Simulation summary

LuCdGe (P63/mmc), on the lattice of LuAuGe by r2SCAN => D(E) averaged from about 0.2 eV below to about 0.2 eV above E_F 0.373 states/eV per atom
β-Sn (No. 141), +0.8% isotropic strain within the (001) plane by WC (remark: without LO-TO splitting) => maximum zone-center phonon frequency (no LO-TO splitting) 124 1/cm [experiment: Sn (β-Sn, I41/amd): highest zone-centre phonon = 126.6 cm⁻¹ (Γ5 mode, zero-pressure value of fit to pressure data, Raman spectroscopy)]
Al₂AsSb (No. 115), -1% isotropic strain within the (001) plane by PBEsol+SOC => cell volume per atom 26 Å³/atom
WMoN (No. 160) by PBEsol => bulk resistivity × MFP, basal plane 9.370 10⁻¹⁶ Ω m², bulk resistivity × MFP, c direction 12.83 10⁻¹⁶ Ω m²
RuMo (No. 166) by RPBE => calculated electronic band gap 0.0 eV [experiment: Mo0.5Ru0.5 (alloy): band gap = 0 eV (a metal, no gap)]
AlGaP₂ (No. 115) by MS2 => cell volume per atom 21 Å³/atom
alpha-Al by PBEsol => resistivity ρ at 300 K 2 μΩ·cm [experiment: resistivity = 2.82 μΩ cm (bulk)]
Ba₂N (No. 166), (0001) biaxial strain, ε_∥ = +3%, ε_⊥ = 0 by LDA => D(E) averaged from about 0.2 eV below to about 0.2 eV above E_F 0.654 states/eV per atom, Fermi-surface average of v_F 2.737 10⁵ m/s